Simulation summary

r2SCAN+U+rVV10 and HSE06 gives monoclinic manganese titanium oxide Mn5TiO12 (space group C2/m) an electronic dielectric constant of 6.18, an ionic dielectric constant of 11.3, a real part of the refractive index of 2.49, an optical birefringence of 1.067, an optical reflectivity at photon energies below Eg of 0.182 and an electronic dipole polarizability of 28.8 Å³ per formula unit.
HSE06 gives triclinic Lu2Cu(SO4)2(TeO3)2 (space group P-1) an electronic dielectric constant of 3.14, a real part of the refractive index of 1.77, an optical birefringence of 0.137, an optical reflectivity at photon energies below Eg of 0.078 and an electronic dipole polarizability of 29.3 Å³ per formula unit.
r2SCAN gives Ca3Al2N4 (space group P21/c) an electronic dielectric constant of 5.11, an ionic dielectric constant of 10.3, a real part of the refractive index of 2.26, an optical birefringence of 0.053, an optical reflectivity at photon energies below Eg of 0.149 and an electronic dipole polarizability of 16.8 Å³ per formula unit.
r2SCAN+U and HSE06 predicts that monoclinic iron titanium oxide Fe2Ti2O7 (space group C2/m) has an electronic dielectric constant of 4.75, an ionic dielectric constant of 15.0, a real part of the refractive index of 2.18, an optical birefringence of 0.130, an optical reflectivity at photon energies below Eg of 0.138 and an electronic dipole polarizability of 17.9 Å³ per formula unit.
r2SCAN+U and HSE06 gives rhombohedral KV(SO4)2 (space group R-3) an electronic dielectric constant of 2.70, an ionic dielectric constant of 4.47, a real part of the refractive index of 1.64, an optical birefringence of 0.059, an optical reflectivity at photon energies below Eg of 0.059 and an electronic dipole polarizability of 13.6 Å³ per formula unit.
r2SCAN+U gives P2-type sodium cobalt oxide an electronic dielectric constant of 4.86, an ionic dielectric constant of 3.10, a real part of the refractive index of 2.21, an optical birefringence of 0.589, an optical reflectivity at photon energies below Eg of 0.141 and an electronic dipole polarizability of 5.03 Å³ per formula unit.
HSE06 predicts that orthorhombic sodium vanadium oxide NaV2O4 (space group Pmmn) has an electronic dielectric constant of 4.85, a real part of the refractive index of 2.20, an optical birefringence of 0.982, an optical reflectivity at photon energies below Eg of 0.141 and an electronic dipole polarizability of 11.2 Å³ per formula unit.
r2SCAN and r2SCAN+rVV10 predicts that monoclinic Sb2Se3 (antimony selenide) (space group P2_1/m) (remark: has imaginary modes) has an electronic dielectric constant of 18.2, a real part of the refractive index of 4.26, an optical birefringence of 1.866, an optical reflectivity at photon energies below Eg of 0.384, an electronic dipole polarizability of 28.7 Å³ per formula unit and a largest ωLO among the polar modes of 224 cm^-1. Experimentally, Sb2Se3 (Pnma) has a refractive index of 4.939 (at 800 nm, crystalline state, ellipsometry). Experimentally, Sb2Se3 (Sb2S3 type, Pnma) has an electronic permittivity of 15.1 (single crystal, along c, 300 K, infrared reflectivity).
r2SCAN gives rhombohedral calcium silver fluoride CaAg6F8 (space group R-3) an electronic dielectric constant of 3.55, an ionic dielectric constant of 11.7, a real part of the refractive index of 1.88, an optical birefringence of 0.003, an optical reflectivity at photon energies below Eg of 0.094 and an electronic dipole polarizability of 24.0 Å³ per formula unit.
r2SCAN and r2SCAN+rVV10 predicts that orthorhombic BiSbS3 (space group Pnma) has an electronic dielectric constant of 11.6, an ionic dielectric constant of 66.0, a real part of the refractive index of 3.40, an optical birefringence of 0.666, an optical reflectivity at photon energies below Eg of 0.298 and an electronic dipole polarizability of 23.1 Å³ per formula unit.
r2SCAN and r2SCAN+rVV10 gives monoclinic zirconium titanium selenide Zr2TiSe6 (space group C2/m) an electronic dielectric constant of 13.7, a real part of the refractive index of 3.70, an optical birefringence of 1.375, an optical reflectivity at photon energies below Eg of 0.330, an electronic dipole polarizability of 42.6 Å³ per formula unit and a largest ωLO among the polar modes of 282 cm^-1.
r2SCAN and HSE06 gives β-copper tetraborate an electronic dielectric constant of 3.23, an ionic dielectric constant of 4.01, a real part of the refractive index of 1.80, an optical birefringence of 0.087, an optical reflectivity at photon energies below Eg of 0.081 and an electronic dipole polarizability of 9.09 Å³ per formula unit.
r2SCAN gives trigonal YInTeO6 (space group P-31c) an electronic dielectric constant of 3.69, an ionic dielectric constant of 8.55, a real part of the refractive index of 1.92, an optical birefringence of 0.102, an optical reflectivity at photon energies below Eg of 0.099 and an electronic dipole polarizability of 13.4 Å³ per formula unit.
r2SCAN+U and HSE06 predicts that CaMnF5 (space group C2/c) has an electronic dielectric constant of 2.16, an ionic dielectric constant of 3.64, a real part of the refractive index of 1.47, an optical birefringence of 0.058, an optical reflectivity at photon energies below Eg of 0.036 and an electronic dipole polarizability of 6.76 Å³ per formula unit.
r2SCAN predicts that orthorhombic KIO2F2 (potassium difluoroiodate) (space group Pca2_1) has an electronic dielectric constant of 2.58, an ionic dielectric constant of 3.62, a real part of the refractive index of 1.61, an optical birefringence of 0.061, an optical reflectivity at photon energies below Eg of 0.054 and an electronic dipole polarizability of 8.64 Å³ per formula unit. As measured, it has a refractive index of 1.554 (at 1064 nm, least principal value).
r2SCAN predicts that CaNb2O(P4O13)(P2O7) (space group C2/m) has an electronic dielectric constant of 2.84, an ionic dielectric constant of 5.35, a real part of the refractive index of 1.69, an optical birefringence of 0.056, an optical reflectivity at photon energies below Eg of 0.065 and an electronic dipole polarizability of 39.8 Å³ per formula unit.
HSE06 gives triclinic Li3AlMo2O6(AsO4)2 (space group P-1) an electronic dielectric constant of 3.45, a real part of the refractive index of 1.86, an optical birefringence of 0.219, an optical reflectivity at photon energies below Eg of 0.090 and an electronic dipole polarizability of 26.3 Å³ per formula unit.
HSE06 gives Y2SeS2 (space group Immm) an electronic dielectric constant of 5.42, a real part of the refractive index of 2.33, an optical birefringence of 0.125, an optical reflectivity at photon energies below Eg of 0.159 and an electronic dipole polarizability of 19.4 Å³ per formula unit.
HSE06 predicts that orthorhombic PbVO3Cl (space group Pnma) has an electronic dielectric constant of 4.89, a real part of the refractive index of 2.21, an optical birefringence of 0.226, an optical reflectivity at photon energies below Eg of 0.142 and an electronic dipole polarizability of 12.6 Å³ per formula unit.
r2SCAN+U and HSE06 predicts that rhombohedral Ba4Cr2WMoO12 (space group R-3m) (remark: has imaginary modes) has an electronic dielectric constant of 5.46, a real part of the refractive index of 2.34, an optical birefringence of 0.001, an optical reflectivity at photon energies below Eg of 0.161, an electronic dipole polarizability of 37.1 Å³ per formula unit and a largest ωLO among the polar modes of 727 cm^-1.
HSE06 predicts that CaMg2Bi2 (space group P-3m1) has an electronic dielectric constant of 10.9, a real part of the refractive index of 3.31, an optical birefringence of 0.076, an optical reflectivity at photon energies below Eg of 0.287 and an electronic dipole polarizability of 27.2 Å³ per formula unit.
HSE06 gives benitoite-type BaSi4O9 an electronic dielectric constant of 2.70, a real part of the refractive index of 1.64, an optical birefringence of 0.023, an optical reflectivity at photon energies below Eg of 0.059 and an electronic dipole polarizability of 14.8 Å³ per formula unit.
HSE06 predicts that monoclinic silver iridium sulfide AgIrS2 (space group P2_1/m) has an electronic dielectric constant of 9.00, a real part of the refractive index of 3.00, an optical birefringence of 0.141, an optical reflectivity at photon energies below Eg of 0.250 and an electronic dipole polarizability of 13.6 Å³ per formula unit.
HSE06 gives triclinic Pb2(HF2)(PF6)F2 (space group P-1) an electronic dielectric constant of 2.50, a real part of the refractive index of 1.58, an optical birefringence of 0.050, an optical reflectivity at photon energies below Eg of 0.050 and an electronic dipole polarizability of 14.2 Å³ per formula unit.